Calculated properties

Calculations on hexafluorobutadiene adsorbed on Si(111), with one CH3 on each top Si atom (non-dissociative adsorption, θ = 0.87 nm⁻²) with RPBE-D3//r²SCAN+rVV10 (remark: not checked against measurements) yield an adsorption energy (negative if bound) of -0.24 eV. With HSE, we obtain for V_{O} in alpha-quartz silicon dioxide (charge -1, spin 1/2, about C1 symmetry, nucleus: Si with 3 O at 1.67 to 1.70 Å and 1 Si at 2.43 Å, with the most spin) (remark: a lower, rearranged state exists) a net spin on the atom (in its Voronoi cell) of 0.379 electrons, a net s spin on the atom (in its PAW sphere) of 0.070 electrons, a net p spin on the atom (in its PAW sphere) of 0.077 electrons and a net d spin on the atom (in its PAW sphere) of 0.019 electrons.